compound, symmetry, case, functional, calculated smallest direct gap [eV]
Cu2KNbSe4, "Ama2, orthorhombic", -, HSE, 2.341
InGaAl2O6, Cm, +1% biaxial strain in the (001) plane, DFT-LDA, 2.620
In6NP5, "C222, orthorhombic", -, mBJ, 0.808
BaF6Te, "Fdd2, orthorhombic", -, r²SCAN, 5.996